Computed values

## C₂FeGaMn₆ in Fm3̄m, #225
PBEsol results
C-site bond length averaged over the 6 nearest neighbours: 1.893 Å